Simulation summary

## (010)-oriented PbSnTe$_2$ surface (space group C2/m), t$_{film}$ = 11.5 Å
DFT (PBE) results
conduction band minimum below the vacuum level: 4.3 eV

## SiO$_2$, film, in (001) orientation,, approximately 7 Å thick, with S on the outermost O sites
HSE06@PBE results
conduction band minimum below the vacuum level: 3.8 eV

## ordered PbSe$_{0.25}$S$_{0.75}$, nanosheet
DFT (PBE) results
remark: doubtful
conduction band minimum below the vacuum level: 2.9 eV

## (010)-oriented LiBeBO$_3$ surface (space group P$\bar{1}$), t$_{film}$ = 4.0 Å
HSE06@PBE results
conduction band minimum below the vacuum level: 1.3 eV

## WSTe (space group Cm), sheet, 2 layers
DFT-LDA results
remark: doubtful
conduction band minimum below the vacuum level: 4.5 eV

## (001)-oriented rutile GeO$_2$ surface, t$_{film}$ = 7.3 Å
HSE06@PBE results
conduction band minimum below the vacuum level: 6.5 eV

## Na3Cl2Br (space group I4/mmm), (110) surface, 5.7 Å film
DFT (PBEsol) results
conduction band minimum below the vacuum level: 1.9 eV

## (11$\bar{2}$0)-oriented In$_2$AlAs$_2$Sb surface (space group P3m1), t$_{film}$ = 4.3 Å
DFT (PBEsol) results
conduction band minimum below the vacuum level: 3.7 eV